Calculated properties

Ga2SiTe (space group I-42d, tetragonal) was studied in GGA-PBE, where its calculated band gap Eg equals 0.71 eV.

Al2GaV5 (space group Pmm2, orthorhombic) was studied in GGA-PBE, where its volume equals 14.1 Å3/atom.

InBi2O2F5 (space group Cm, monoclinic) was studied in r²SCAN+rVV10, where its enthalpy of formation equals -2.33 eV per atom.

In the lab, PdCaF6 (R-3) shows a density of 3.81 g/cm³ (LiSbF6 type, X-ray). Within r²SCAN, PdCaF6 (space group R-3, rhombohedral) is found to have a density of 3.80 g/cm3, a ΔE vs. competing phases of -84 meV/atom and an E_coh per atom of 3.96 eV per atom.

Within r²SCAN, Rh17La2 (space group R-3m, rhombohedral) is found to have a total magnetic moment per atom of 0.23 μB per atom.

Within r²SCAN, SnPbAuNi (space group P3m1, trigonal) is found to have a total magnetic moment per atom of 0.00 μB per atom.

PdCu3Te2I3 (space group P3m1, trigonal) was studied in r²SCAN+rVV10, where its density equals 6.46 g/cm3, its ΔE vs. competing phases equals 77 meV/atom and its E_coh per atom equals 3.08 eV per atom.

Cu2SrO4 (space group Fmmm, orthorhombic) was studied in r²SCAN, where its total magnetic moment per atom equals 0.00 μB per atom.

Within r²SCAN+rVV10, RhOCl (space group Pmmn, orthorhombic) is found to have a total magnetic moment per atom of 0.00 μB per atom.

CrNdB2S (space group P3m1, trigonal) was studied in GGA-PBE, where its density equals 6.25 g/cm3 and its total density of states (TDOS) at EF equals 0.12 per eV per atom.

MoTlF6 (space group Immm, orthorhombic) was studied in r²SCAN+U, where its density equals 3.34 g/cm3 and its ΔE vs. competing phases equals 39 meV/atom.

Cu3Mn2Si (space group P63/mmc, hexagonal) was studied in r²SCAN, where its volume equals 12.8 Å3/atom.

pyrochlore cadmium pyrotantalate was studied in HSE, where its total magnetic moment per atom equals 0.00 μB per atom.

Co3NbN4 (space group P-43m) was studied in r²SCAN, where its total magnetic moment per atom equals 0.26 μB per atom.

Within r²SCAN, L12 Pt3V is found to have a shear modulus G of 116 GPa and a Young's modulus of elasticity of 302 GPa.

Within r²SCAN, MgNa2F4 (space group Cmmm, orthorhombic) is found to have a volume of 13.4 Å3/atom.